formula	space group	functional	remark	result
GeHf₂PtScSi	Cmcm, #63	r²SCAN	-	density 10.44 g/cm³; cohesive energy 6.12 eV/atom; states at Fermi level 0.583 per eV per atom
Ge₁₂O₄₈PbSi₁₁	P1, #1	HSE	-	calculated band gap with spin-orbit coupling 4.13 eV
Na₂Pb₂Se₂Te	R-3m, #166	HSE06 with spin-orbit coupling	-	calculated band gap 1.14 eV
ordered NaBa₁.₅Ca₂.₅B₃N₆ (110)	P2/m, #10	r²SCAN	may be polar	surface energy 1.19 J/m2
chalcopyrite AgAlTe₂	-	an optimally tuned hybrid (PBE-based)	-	tuned share of exact exchange at short range 34.7 %; spread of the Wannier function that it's tuned on 3.11 Å²
ScHf2N	C2221	r²SCAN	-	volume 17.6 Å³/atom
Mg₅NdNi	Cmcm, #63	r²SCAN	-	density 3.52 g/cm³; energy above competing phases 7 meV/atom; states at Fermi level 0.40 per eV per atom
B₆LuTi₂	R-3m, #166	r²SCAN	-	volume 9.3 Å³/atom